First-principles data

Q: What does r²SCAN+rVV10 give for TiCl4 on an isolated monolayer of WSe2 (molecular adsorbate, areal density 0.66 nm⁻²)?
A: The shortest nonbonded distance from adsorbate Ti to surface Se is 3.97 Å and the largest change in Ti-Cl bond length on adsorption is 0.004 Å.